Computed values

When Ba7MgIr8F48 (space group No. 1) is calculated with DFT (r2SCAN), the bulk modulus is 37 GPa. When TiMoC2 (space group No. 166) is calculated with DFT (r2SCAN), the bulk modulus is 310 GPa.